DFT results

formula & space group & system & theory & remark & result \\
\hline
stannite Cu2HgSiTe4 & I-42m & Al on Si's site, in the growth that favours it most & r²SCAN+rVV10 with HSE06 band edges & - & ΔE$_f$(q = 0) with the Fermi energy at the VBM 0.51 eV; ΔE$_f$(q = -1) with the Fermi energy at the VBM 0.53 eV \\
Y4Al2O9 & P21/c & Mg on Y's site, site 4e at 0.41 0.63 0.06 & r²SCAN with HSE06 band edges & further charges may be stable & 0–0 transition energy for electron capture starting from charge state 0 4.56 eV; relaxation energy for electron capture in charge state 0 1.33 eV; mean phonon energy of the q → q − 1 electron-capture transition with q = 0 59 meV; Huang–Rhys factor S (lower bound, electron capture, q = 0) 22.5; classical ΔE$_b$ for nonradiative electron capture at charge 0 1.95 eV; peak photon energy emitted if electron capture by the 0 charge state is radiative 3.23 eV \\
Si & - & pair made of a substitutional Ga atom and a substitutional N atom & r2SCAN & - & E$_b$ ((Ga$_{Si}$–N$_{Si}$)[0] from Ga$_{Si}$[−1] + N$_{Si}$[+1], positive if bound) 1.23 eV \\
Ag2CdGeTe3Se & Cm & F on Se's site, in the growth that favours it most & r²SCAN+rVV10 with HSE06 band edges & - & ΔE$_f$(q = +1) with the Fermi energy at the VBM 1.14 eV; ΔE$_f$(q = -1) with the Fermi energy at the VBM 1.88 eV \\
GaVO4 & I-4 & (112) surface, ending in O over 2 O and, on the other side, ending in O over GaV & r2SCAN & - & average surface energy 0.70 J m⁻²; occupied surface-state energy relative to the VBM 0.57 eV; average tensile surface stress (τ$_{11}$ + τ$_{22}$)/2 -0.2 N/m \\
C$_{16}$H$_{20}$Cl$_2$FeMnN$_6$O$_2$(010) surface & P$\bar{1}$ & H termination above N, from the bulk band edges & HSE06 & - & CBM depth below vacuum 1.30 eV \\
Tb-Fe-Ga compound Tb2FeGa8 & P4/mmm, No. 123 & (001) slab, TbGa termination above 2 Ga and TbGa and, on the other side, 2 Ga termination above Fe & r2SCAN & - & average surface energy 1.12 J m⁻²; average tensile surface stress (τ$_{11}$ + τ$_{22}$)/2 1.6 N/m \\
FeVB(0001) surface & P$\bar{6}$2m & Fe$_3$B$_2$ termination above V$_3$B & r2SCAN & - & vacuum work function 4.10 eV \\